DFT results

formula	space group	theory	result	measured
C9H10N4O4	P-1	r2SCAN+rVV10 shifted to the HSE06 gap	refractive index at 589 nm in a direction 39° from the b axis 1.50; refractive index at 589 nm for light polarized at 48° to a 2.15; index of refraction at 589 nm for light polarized 37° from the c-axis 2.68	-
Am(BH4)2	#43	r2SCAN shifted to the HSE06 gap	refractive index along the a axis at 589 nm 2.20; refractive index nb at 589 nm 2.20; c-axis refractive index at 589 nm 2.35	-
MgUCl6	C2/m	r2SCAN+rVV10 shifted to the HSE06 gap	refractive index nb at 589 nm 1.75; index of refraction at 589 nm for light polarized 4° from the c-axis 1.81; n(589 nm) nearly ⊥ bc 1.83	-
C21H15FO	C2	r2SCAN+rVV10 shifted to the HSE06 gap	refractive index nb at 589 nm 1.80; index of refraction at 589 nm for light polarized 33° from the c-axis 1.85; refractive index at 589 nm for light polarized at 53° to a 2.26	-
Ag2MgGeSe4	I-4	r2SCAN+rVV10 shifted to the HSE06 gap	refractive index perpendicular to the c axis at 589 nm 3.01; c-axis refractive index at 589 nm 2.91	-
double half-Heusler Ti2Ni2InSb	-	r2SCAN shifted to the HSE06 gap	refractive index perpendicular to the c axis at 589 nm 4.61; c-axis refractive index at 589 nm 4.50	-
Sn2MoO6	P42/mnm	r2SCAN+U shifted to the HSE06 gap	refractive index perpendicular to the c axis at 589 nm 2.20; c-axis refractive index at 589 nm 2.29	-
MnB2S4O16	#14	r2SCAN+U shifted to the HSE06 gap	refractive index at 589 nm for light polarized at 47° to a 1.58; refractive index nb at 589 nm 1.59; index of refraction at 589 nm for light polarized 18° from the c-axis 1.61	-
beryllium thorium nitride (BeThN2)	#63	r2SCAN shifted to the HSE06 gap	refractive index along the a axis at 589 nm 2.93; refractive index nb at 589 nm 2.84; c-axis refractive index at 589 nm 2.74	-
yttrium gold sulfide (YAuS2)	#166	r2SCAN+rVV10 shifted to the HSE06 gap	refractive index perpendicular to the c axis at 589 nm 2.36; c-axis refractive index at 589 nm 2.71	-
Tl5NbS4Cl2	#38	r2SCAN+rVV10 shifted to the HSE06 gap	refractive index along the a axis at 589 nm 2.80; refractive index nb at 589 nm 2.68; c-axis refractive index at 589 nm 2.60	-
cerium zinc nitride (CeZnN2)	#166	r2SCAN shifted to the HSE06 gap	refractive index perpendicular to the c axis at 589 nm 2.82; c-axis refractive index at 589 nm 2.85	-
C7H4AsF7N4S3	P-1	r2SCAN+rVV10 shifted to the HSE06 gap	refractive index at 589 nm in a direction 13° from the b axis 1.57; n(589 nm) nearly ⊥ bc 2.13; index of refraction at 589 nm for light polarized 10° from the c-axis 2.47	-
yttrium titanium niobium oxide (YTiNbO6)	#14	r2SCAN shifted to the HSE06 gap	index of refraction at 589 nm for light polarized 20° from the c-axis 2.16; refractive index at 589 nm for light polarized at 19° to a 2.21; refractive index nb at 589 nm 2.29	-
wurtzite ZnS	#186	r2SCAN shifted to the HSE06 gap	refractive index perpendicular to the c axis at 589 nm 2.36; c-axis refractive index at 589 nm 2.38	ZnS (hexagonal, P63mc): refractive index 2.36 (at 633 nm, along c); ZnS (wurtzite, P63mc): refractive index 2.33 (single crystal, at 671 nm, in the basal plane, artificial crystals, microscope)
C15H11ClO4	#4	r2SCAN+rVV10 shifted to the HSE06 gap	index of refraction at 589 nm for light polarized 18° from the c-axis 1.65; refractive index at 589 nm for light polarized at 12° to a 1.85; refractive index nb at 589 nm 2.08	-